YScPd2Ga2 [P-3m1] | r2SCAN | quadrupole coupling size (Ga) 55.7 MHz | highest NQR line (Ga) 27.8 MHz
SrIn₂PaCl₈ (strontium indium protactinium chloride) [Pmmm] | r2SCAN+rVV10 shifted to the HSE06 gap | refractive index at long wavelengths 1.91 | electronic permittivity 3.66 | refractive index at 589 nm 1.97 | birefringence at long wavelengths 0.065 | birefringence at 589 nm 0.080 | onset of direct absorption at 1 per μm 3.28 eV